Calculated properties

Formula & Space group & System & Method & Remark & Result \\
\hline
half-Heusler SnPdTi & - & (1 1 0) surface, slab: large & the study of adsorption in BEEF-vdW (on RPBE's structures) & - & BEEF-vdW uncertainty in the adsorption energy of CO 0.17 eV \\
ZrSr6O8 & Fm-3m & (1 0 0) surface & r2SCAN+rVV10 & from the mean of two faces 0.4 eV apart & electron affinity Eea calculated with a semilocal XC functional 0.19 eV; semilocal IP 4.46 eV \\